Ag4SeF2 (#11) by DFT-PBEsol -> DOS near EF (about ±0.4 eV) 0.212 states/eV per atom, E − E(I4/mmm) -103.2 meV atom⁻¹
TaW3Se8 (tantalum tungsten selenide) (#187) by HSE06+D3(BJ) -> DOS near EF (about ±0.4 eV) 0.149 states/eV per atom
NiCu4 (P42/m), at 8 GPa by MS1 -> DOS near EF (about ±0.4 eV) 0.484 states/eV per atom
La3Mg5ScGa6 (F222) by DFT (r2SCAN) -> DOS near EF (about ±0.4 eV) 0.482 states/eV per atom
NiTi (P-3) by DFT (r2SCAN) -> DOS near EF (about ±0.4 eV) 1.079 states/eV per atom
TaSe5 (tantalum selenide) (#63), under 1.5 GPa by rVV10 -> DOS near EF (about ±0.4 eV) 0.415 states/eV per atom
Ru4CaSb12 skutterudite by WC (remark: doubtful: the average over energy may be far from the value at the Fermi level itself, and can even change the other way) -> DOS near EF (about ±0.4 eV) 0.647 states/eV per atom
intermetallic Sc4NiIn3 (#123), AFM, alternating (110) planes by SOGGA11 -> DOS near EF (about ±0.4 eV) 0.798 states/eV per atom, maximum spin magnetic moment on a single atom 0.000 Bohr magnetons, E − E(FM start) 33.37 meV per Ni atom